Crystal & Space group & Case & Functional & Remark & Surface energy σ [J m-2] \\
\hline
Ni2Cr2Ge2O9 & P-3c1 & (01-13) facet & r²SCAN+U & may be polar & 1.72 \\
Sr3NbO5 & P4/mmm & (001) facet & r²SCAN+rVV10 & - & 0.85 \\
Rb3Sc(BO3)2 & Fd-3m & (331) surface & DFT (r2SCAN) & perhaps lowered by a distortion & 0.59 \\
Zr2CoNiGeSb & R3m & (01-12) facet, treated as non-magnetic & DFT (r2SCAN) & may be polar & 1.98 \\
CsBaVO4 & P212121 & (011) surface & DFT (r2SCAN) & - & 0.41 \\
GaSi4As & P63mc & (10-13) facet & r²SCAN+rVV10 & may be polar & 1.51 \\
cubic pyrochlore Ca2Ta2O7 & - & (111) facet & DFT (r2SCAN) & - & 1.55 \\
YNi2ScO7 & Imma & (101) facet, treated as non-magnetic & r²SCAN+U & may be polar & 1.59 \\
DyBi2O4I & P4/mmm & (001) facet & DFT (r2SCAN) & - & 0.26 \\
MoTc4Si3 & Cmcm & (110) facet & DFT (r2SCAN) & - & 2.28 \\
Y8Pt8O27 & P-4m2 & (102) surface & DFT (r2SCAN) & - & 1.41 \\
Sc3Se2S2 & C2/m & (001) facet & DFT (r2SCAN) & - & 0.48 \\
FeCoSi2 & P21 & (210) facet & DFT (r2SCAN) & - & 2.22 \\
Sr2BiScO6 & P21/c & (001) facet & DFT (r2SCAN) & - & 1.13 \\
Ga5Al5BiSb7As2 & P1 & (102) facet & DFT (r2SCAN) & - & 0.61 \\
ThZrGe2NbN7 & Cmm2 & (110) surface & DFT (r2SCAN) & - & 1.13 \\
Au3Ge2Si3P6 & I-43m & (211) facet & DFT (r2SCAN) & perhaps lowered by a distortion & 0.90 \\
Gd2TiO5 & Pnma & (210) surface & DFT (r2SCAN) & - & 0.87 \\
Ag2AuGe2Si3P6 & I-42m & (100) facet & DFT (r2SCAN) & may be polar & 0.98 \\
MgIn2SnN4 & Pmn21 & (230) facet & DFT (r2SCAN) & - & 1.55 \\
CoCrB2O6 & C2/c & (100) surface & r²SCAN+U & - & 0.89 \\
tausonite (SrTiO3) & - & (210) facet & DFT (r2SCAN) & - & 1.26 \\
MgSc3N4 & Pm-3m & (100) facet & DFT (r2SCAN) & - & 1.25 \\
KSbTe & P21/m & (001) facet & r²SCAN+rVV10 & - & 0.16 \\
Nb12SnGe3 & R-3c & (41-50) surface & DFT (r2SCAN) & - & 2.07 \\
InSb3Te6 & P21/m & (100) facet & r²SCAN+rVV10 & may be polar & 0.28 \\
KZnInAs2 & Pnma & (001) facet & r²SCAN+rVV10 & - & 0.59 \\
Pb2SnGeTe4 & R3m & (01-18) surface & DFT (r2SCAN) & may be polar & 0.25 \\
RbBa2TiO4F & I4/mcm & (112) facet & DFT (r2SCAN) & - & 0.64 \\
MgZr7O15 & P-1 & (-311) facet & DFT (r2SCAN) & - & 1.09 \\
CaSiN2 & Pna21 & (210) facet & DFT (r2SCAN) & may be polar & 1.60 \\
Cu2ZnGaSi2P3S3 & P2 & (101) surface & r²SCAN+rVV10 & may be polar & 0.98 \\